r2SCAN+rVV10 run on Zr_Ti substitutional defect at the 180° DW on (100) in tetragonal BaTiO₃, with a and b clamped to SrTiO3, charge 0, defect at (0.5, 0.5, 0.5) of the non-polar parent's cell, one defect per 65 Å² of wall finished: distance from Zr to its nearest bonded neighbor at the lowest-energy domain-wall site = 2.03 angstrom, QTAIM (Bader) net charge of Zr at its lowest-energy position at the domain wall = 2.61 e, minimum bond length at Zr in the domain where the defect is lowest in energy = 2.03 angstrom, Bader charge on Zr in the energetically favored domain = 2.61 e